1. C diffusion along the coincidence interface of Cu(111) with Mo(110), matched at 10:8 surface cells, rotated by 5.3°, Mo strained by 0.3% and -1.7%: DFT-r2SCAN (remark: this method missed its lab check; an idealized interface) energy of substitutional C above the most favourable C configuration there 0.89 eV, energy penalty for interstitial occupancy by C relative to its most stable state there 0.00 eV
2. C diffusion along the coincidence interface of W(001) with TiN(001), near-coincidence 8:9 cell, rotated through 45°, TiN layer under -0.2% and -0.2% in-plane strain: DFT-PBEsol (remark: the same calculation in r2SCAN missed its lab check; an idealized interface) energy of substitutional C above the most favourable C configuration there 0.54 eV, energy penalty for interstitial occupancy by C relative to its most stable state there 0.00 eV